At the r2SCAN+rVV10 level, the reaction O-HfI3* + H2S → O-HfI2(SH)* + HI (co-reactant's ligand exchange; following O-H* + HfI4 → O-HfI3* + HI; the grafted Hf is bonded to one O and one OH of the surface) on α-cristobalite SiO2(101) with 4.9 single Si-OH groups per nm² (lateral cell area of 1.63 nm²) shows a Hf-S bond length of the newly formed bond in the product of 2.46 Å.